Computed values

CsLiTeO4 in #82
functional: r2SCAN
m_e*: 0.72 m₀

BaPbO3 in #74, ε_[100] = -0.5%, uniaxial
functional: LDA
m_e*: 0.51 m₀